Formula & Symmetry & System & Method & Result \\
\hline
Pt5Al & P4/mmm & (110) surface, 5.9 Å film & r2SCAN meta-GGA & mean distance to the nearest neighbour 2.606 Å; distance between the film's outermost nuclei 4.393 Å; shortest distance between two atoms 2.511 Å \\
Pd5Ni & R32 & - & r2SCAN meta-GGA & volume 14.5 Å³/atom \\